DFT results

Q: What does r²SCAN+rVV10 give for cubic Cu(111) on rhombohedral Ba3V2O8(0001)?
A: The shortest nearest-neighbor distance across the interface is 3.11 Å and the interface dipole potential is 1.45 eV.

Task: estimate the r²SCAN+rVV10 result for Cmcm FeAl6(001) on P63/mmc WSe2(0001).
Answer: shortest nearest-neighbor distance across the interface 2.71 Å and interface dipole potential 0.197 eV

Task: estimate the r²SCAN+rVV10 result for cubic LuRh2(110) on cubic BN(110).
Answer: shortest nearest-neighbor distance across the interface 2.24 Å and interface dipole potential -0.642 eV

Task: estimate the r²SCAN+rVV10 result for cubic TiN(100) on rhombohedral NaScO2(10-14).
Answer: shortest nearest-neighbor distance across the interface 2.32 Å and interface dipole potential 0.865 eV

Q: What does r²SCAN+rVV10 give for P4/mmm TiAlN2(001) [rock salt (100)] on P63/mmc YCuO2(11-22), fit 3?
A: The shortest nearest-neighbor distance across the interface is 1.81 Å and the interface dipole potential is 1.17 eV.

Q: What does r²SCAN+rVV10 give for P-3m1 Ta2C(0001) on I4/mmm Sr3Ti2O7(001)?
A: The shortest nearest-neighbor distance across the interface is 1.99 Å and the interface dipole potential is 3.81 eV.

Q: What does r²SCAN+rVV10 give for cubic Cu(111) on orthorhombic YCuS2(001)?
A: The shortest nearest-neighbor distance across the interface is 2.33 Å and the interface dipole potential is 0.673 eV.

Task: estimate the r²SCAN+rVV10 result for hexagonal NbN(10-10) on rhombohedral CdCN2(11-20), fit 2.
Answer: shortest nearest-neighbor distance across the interface 2.29 Å and interface dipole potential 0.833 eV

Task: estimate the r²SCAN+rVV10 result for cubic TbMg(111) on monoclinic CaGa4O7(100).
Answer: shortest nearest-neighbor distance across the interface 2.04 Å and interface dipole potential -0.942 eV

Task: estimate the r²SCAN+rVV10 result for Fm-3m NdS(100) on I-42m Cu2WS4(001).
Answer: shortest nearest-neighbor distance across the interface 2.84 Å and interface dipole potential -1.98 eV

Task: estimate the r²SCAN+rVV10 result for tetragonal InGaSb2(100) [zincblende (110)] on SiO2(001) (I-42d).
Answer: shortest nearest-neighbor distance across the interface 2.03 Å

Task: estimate the r²SCAN+rVV10 result for cubic ScAs(100) on orthorhombic BaCu2Se2(100).
Answer: shortest nearest-neighbor distance across the interface 2.32 Å and interface dipole potential -0.331 eV